First-principles data

CuF3 (C2/m), +4.5% shear strain between [010] and [001] | HSE06+D3(BJ) | extinction coefficient κ (λ = 589 nm) 0.000
orthorhombic silicon(IV) sulfide, -3% (010) biaxial strain | RS-DDH | extinction coefficient κ (λ = 589 nm) 0.000